Calculated properties

HfZrIr (Pnma), (010) surface by r2SCAN -> surface energy 1.98 J/m^2
Mn2Fe3Ga3 (C2/m), (11-1) slab by r2SCAN -> surface energy 1.41 J/m^2
cubic quadruple perovskite CdMn7O12, (110) slab by r2SCAN -> surface energy 1.16 J/m^2
SbAs (R3m), (0001) slab by rev-vdW-DF2 -> surface energy 0.33 J/m^2
UNi8 (I4/mmm), (211) slab, no spin by r2SCAN -> surface energy 2.13 J/m^2
Si2H2S3 (P-421c), (201) slab by r2SCAN+rVV10 -> surface energy 0.15 J/m^2
ZnIn2SiN4 (I-42m), (110) surface by r2SCAN -> surface energy 1.84 J/m^2
Sc3AlO6 (R-3), (11-20) slab by r2SCAN -> surface energy 1.65 J/m^2
Y2Cu2Ag (Cmmm), (041) slab by r2SCAN -> surface energy 1.12 J/m^2
Ni3RhGe4 (P21/m), (102) slab, no spin by RPBE -> surface energy 1.19 J/m^2
Sr2CuO2Cl (R-3m), (10-14) slab by r2SCAN+rVV10 -> surface energy 0.67 J/m^2
ThIrGa (P-62m), (21-30) slab by r2SCAN -> surface energy 1.53 J/m^2
Y15Ag16SbSe32 (P1), (1-10) slab by PBEsol (remark: perhaps lowered by a distortion) -> surface energy 0.53 J/m^2
Pr2NiGa12 (P4/nbm), (101) slab, no spin by r2SCAN -> surface energy 0.91 J/m^2
Ti4PdZn (P4/mmm), (001) slab by r2SCAN -> surface energy 1.85 J/m^2
MnFeCo2 (P4/mmm), (310) slab by r2SCAN -> surface energy 2.72 J/m^2